We ran r2SCAN+rVV10 on rescaled r2SCAN geometries on chlorine diffusing interstitially in Ti2AlN (P63/mmc, no. 194) (remark: not checked against measurements) and found that its activation barrier for 3D migration neglecting zero-point vibrational energy is 5.22 eV and its migration energy Em for three-dimensional diffusion including r2SCAN ZPE is 5.22 eV. We ran RPBE//rev-vdW-DF2 on the reaction C2H5* → CH3CH* + H* on Si/Ti-terminated C54-TiSi2(131) (axes a < b < c) (remark: not checked against measurements) and found that its ΔE_rxn (species adsorbed separately) is 0.14 eV. When an added chlorine atom in amorphous Ti42C17N41 (in one cell, at the most stable site, with nearby atoms Ti 2.36, Ti 2.37, Ti 2.44 Å away, without zero-point energy) is calculated with RPBE on rescaled r2SCAN geometries (remark: not checked against measurements; a site's energy may be too low, if the glass itself settled; a most stable site has a host atom moved to another place, and a lower one may have been missed; a learned potential made the glass), the E_sol (most stable site, per atom, vs. Cl2 gas) is -1.01 eV. We ran r2SCAN with half a core hole on an O atom (neighbours Ga at 1.83 Å (which has 4 O), Zn at 2.12 Å (5 O), In at 2.19 Å (5 O), Zn at 2.21 Å (5 O)) in amorphous In-Ga-Zn-O (In:Ga:Zn = 3:2:1) (defect-free, quenched sample 8, 1 eV broadening, energy scale calibrated to ZnO's measured peak) (remark: such values missed their lab check; a learned potential made the glass) and found that its oxygen K-edge XAS onset (0.25 Mb cross-section threshold) is 532.32 eV, its E_centroid (O K-edge XAS, 528–548 eV) is 538.75 eV, its X-ray absorption peak energy Ep (O K edge, 1st of 2 peaks) is 534.6 eV and its O K-edge XAS peak position (peak 2 of 2) is 542.5 eV. When perovskite BaTiO3 with 1 Ga for Ti and 1 interstitial H in 8 formula units (lowest arrangement found, stress-free, space group P1, pseudocubic axes a ≤ b ≤ c) is calculated with GGA-PBEsol (remark: not checked against measurements; the cell is polar, so this may be a frozen ferroelectric's response; includes local shifts around the defects), the ionic contribution to the polarization based on formal charges is 17.8 μC/cm². We ran optB88-vdW//rev-vdW-DF2 on the reaction Ni(CH2CHCH2)(Cp)* → Ni(CH2CHCH2)* + (Cp)* on Al-terminated Ni2Al3(10-11) (remark: the same calculation in rev-vdW-DF2 missed its lab check; DFT didn't follow the whole path) and found that its barrier height from the adsorbed reactant to the transition state is 0.52 eV and its transition-state energy relative to the gas-phase reactant is -0.75 eV. When a Ga atom (bonded to 4 O; 3.40 Å from the defect) at an O vacancy holding two H (charge 0; as two H on metals; the missing O was bonded to 2 In and 1 Ga; nearest metals Ga at 1.9 Å, Ga at 2.7 Å, In at 2.9 Å, Ga at 3.2 Å and In at 3.3 Å) in amorphous oxide of In and Ga in the atomic ratio 1:2 is calculated with HSE06 on r2SCAN geometries (remark: such values missed their lab check; a learned potential made the glass), the quadrupole interaction constant C_Q of the ⁷¹Ga nucleus is 25.7 MHz. When adsorbed CH3NH2 on Al/Ru-terminated RuAl(110) is calculated with optB88-vdW//rev-vdW-DF2 (remark: the same calculation in rev-vdW-DF2 missed its lab check on binding energies), the ΔG_ads (harmonic approximation, 200 °C, 10 Pa) is 0.02 eV, the ΔG_ads (harmonic approximation, 300 °C, 10 Pa) is 0.26 eV and the ΔG_ads (harmonic approximation, 400 °C, 10 Pa) is 0.50 eV. We ran binary-encounter-Bethe (BEB) theory on G0W0 levels//ωB97X-D3(BJ) on gaseous Cu(acac)(thf) (name: (acetylacetonato)(tetrahydrofuran)copper) (remark: not checked against measurements) and found that its maximum total electron ionization cross section σ_max is 33.6 Å² and its position of the maximum in the electron ionisation cross-section is 84 eV. When a pair made of a tantalum substitutional on hafnium and a lutetium substitutional on hafnium in monoclinic HfO2 (charge 0, atom: Lu with 7 O at 2.14 to 2.31 Å, part of the defect) is calculated with r2SCAN ΔSCF (remark: such values missed their lab check, which had only other elements), the Lu 4d core-level binding energy shift relative to substitutional Lu on the Hf site in charge state -1 is 0.29 eV, the initial-state contribution to the Lu 4d core-level shift relative to substitutional Lu on the Hf site in charge state -1 is 0.30 eV and the final-state contribution to the Lu 4d core-level shift relative to Lu on the Hf site in charge state -1 is -0.01 eV. When an O atom (bonded to 2 In and 2 Zn; 1.64 Å from the defect) at an O vacancy holding two H (charge +2; as one H on metal and a hydroxyl; the missing O was bonded to 3 In and 1 Zn; nearest metals In at 2.1 Å, In at 2.2 Å, Zn at 2.7 Å, In at 2.7 Å and Zn at 2.9 Å) in amorphous In-Ga-Zn-O (In:Ga:Zn = 3:1:1) is calculated with LAK on r2SCAN geometries (remark: such values missed their lab check; a learned potential made the glass), the C_Q (e²qQ/h) of ¹⁷O is -2.75 MHz. When an O vacancy with added H near the interface of amorphous Al2O3 on monolayer WSe2 (1.7 Å into the amorphous Al2O3 from interface 1) is calculated with r2SCAN+rVV10 (remark: one site in one model; not checked against measurements), the E_pass with H2 molecules, EF at midgap of monolayer WSe2, negative means exothermic is -0.56 eV. We ran r2SCAN + harmonic transition-state theory on fluorine diffusing interstitially in TaB2 (P6/mmm, no. 191) (in the fastest direction, within the (001) plane) (remark: not checked against measurements; the real crystal is probably full of vacancies, unlike this ideal one; most of the impurity would be trapped at vacancies, so a measured diffusivity would be lower) and found that its log10 of the diffusion coefficient in m²/s at 100 °C is -11.7, its log10 of the diffusion coefficient in m²/s at 400 °C is -9.6, its log10 of the diffusion coefficient in m²/s at 800 °C is -8.6, its activation energy for diffusion from the Arrhenius slope at 400 °C is 0.35 eV and its log₁₀[D₀/(m² s⁻¹)] at 400 °C is -6.9. We ran optB88-vdW//rev-vdW-DF2 on the SiH2CH3* → CH3* + SiH2* step on the Ni/Si-terminated NiSi(010) slab (bulk axes ordered b < a < c) (remark: not checked against measurements; a bond is so stretched that an adsorbate may be little more than its pieces) and found that its ΔE_rxn (species adsorbed separately) is -0.53 eV. When an adsorbed W monomer on compressively strained Ti(0001) (3%, biaxial) is calculated with GGA-PBEsol (remark: not checked against measurements; a lower route may have been missed; functionals disagree on its spin; the clean slab's structure differs between functionals), the lowest hopping diffusion barrier is 0.258 eV. We ran RPBE ΔSCF on r2SCAN+rVV10 geometries on an O atom (bonded to C and Hf, and to Ru of the surface; one of 3 alike) of intact adsorbed Hf(OtBu)4 on pristine Ru(0001) (coverage 0.63 per nm²) (remark: not checked against measurements) and found that its core-level O 1s binding-energy shift (relative to O bonded to C and Hf in gaseous Hf(OtBu)4, after adding the adsorbate-free surface's work function) is -0.36 eV. We ran r²SCAN on Nb dissolved in ScAl (Pm-3m, no. 221) (rich limits set by the pure elements or spontaneous vacancies, ignoring other compounds) (remark: this method missed its lab check; this route is in doubt) and found that its equilibrium Ea for Sc-vacancy-assisted diffusion from the ground-state site, Sc-rich is 4.56 eV, its equilibrium activation energy for diffusion by the Al vacancy mechanism, relative to its most stable site (Sc-rich limit) is 3.53 eV, its equilibrium activation energy for diffusion by the Sc vacancy mechanism, relative to its most stable site (Al-rich limit) is 1.77 eV and its equilibrium Ea for Al-vacancy-assisted diffusion from the ground-state site, Al-rich is 4.68 eV. We ran GGA-PBEsol on the band of the Si-O stretch of O bonded to Hf and Si (mixed with the Hf-O stretch of O bonded to Hf and Si; one mode per cell) at the reacting site after the step O-HfCl3* + H2S → O-HfCl2(SH)* + HCl (earlier: HfCl4 binds at O-H and loses Cl as HCl) on α-cristobalite SiO2(101) slab bearing 4.9 single silanols (≡Si-OH) per square nanometer of surface (1.6 nm² cell) (remark: the product may have lower forms) and found that its ⟨d⟩ of the stretching bonds is 1.626 Å. When a rhodium substitutional on tantalum in TaSi2 (P6222, no. 180) is calculated with optB86b-vdW on r2SCAN geometries (remark: not checked against measurements), the Rh impurity formation energy, referenced to bulk Rh and bulk Ta is 0.94 eV. When an O atom (bonded to 2 In and 2 Zn; 3.24 Å from the defect) at an O vacancy holding one H (charge +1; as H on metal; the missing O was bonded to 2 In and 2 Zn; nearest metals In at 1.9 Å, Zn at 2.0 Å, Zn at 2.2 Å, In at 3.0 Å and Ga at 3.0 Å) in amorphous In-Ga-Zn-O (In:Ga:Zn = 1:1:4) is calculated with r²SCAN (remark: such values missed their lab check; a learned potential made the glass), the C_Q (e²qQ/h) of ¹⁷O is -2.36 MHz and the quadrupolar asymmetry is 0.17. We ran HSE on a nickel substitutional on silicon in sinoite (Si2N2O) (charge +1, spin 5/2, about C1 symmetry, nucleus: N with 2 Si at 1.75 Å and 1 Ni at 1.89 Å, 1.89 Å from the atom with the most spin, mean of 2 alike) and found that its smallest-magnitude principal value of the ¹⁴N hyperfine tensor is 4.42 MHz, its ¹⁴N A-tensor eigenvalue of intermediate magnitude is 8.88 MHz, its principal ¹⁴N hyperfine coupling constant of largest magnitude is 23.9 MHz and its core spin-polarisation contribution to the ¹⁴N Fermi contact term is -7.52 MHz. When the reaction Ti(N(CH3)2)2Cl2* → Ti(N(CH3)2)2Cl* + Cl* on Al-terminated Al3Ti(110) precovered with 2.9 CH3CH(CH2)CH3 per nm² (1.4 nm² cell) is calculated with harmonic transition-state theory on r2SCAN+rVV10//rev-vdW-DF2 (remark: the same calculation in rev-vdW-DF2 missed its lab check on clean surfaces' barriers; the layer rearranges into a higher form than its reference, and a lower one may exist; the barrier may be too high, as the path starts above the reactants' lowest state; the search may have missed a lower arrangement of the layer; may be too fast, as any rise to the separated fragments isn't counted), the log10 kf(200 °C) in s⁻¹ is 6.9, the log10 kf(300 °C) in s⁻¹ is 8.2 and the log10 kf(400 °C) in s⁻¹ is 9.2. When one H2O molecule in amorphous Nb2O5 (at one cell's lowest site, centred 2.54 Å from the nearest atom of the undisturbed glass, closest contact H to O 1.55 Å) is calculated with PBE0-D3(BJ) on r2SCAN+rVV10 geometries (remark: not checked against measurements; a learned potential made the glass; for the intact gas, which may also react with the glass), the insertion energy (from the gas phase, negative when bound) is -1.37 eV. When Bi on Si's site next to a vacancy of Si in diamond cubic Si (Fd-3m) (in its lowest form at each charge) is calculated with r²SCAN (remark: the spin is unsure), the defect relaxation volume in charge state -1 at EF = E_VBM is -1.1 Å^3, the trace of the relaxation volume tensor for q = -1, EF at the CBM is 1.7 Å^3, the formation energy shift per percent of tensile biaxial (001) strain, q = -1, at EF = EV is 8 meV/%, the rate of change of the formation energy with uniaxial-stress tensile strain along [110], q = -1, Fermi energy at the valence band edge, lowest value over orientations is 2 meV/% and the max. dE_f/dε over orientations (uniaxial stress ∥ [110], tensile ε > 0, q = -1, EF = E_VBM) is 5 meV/%.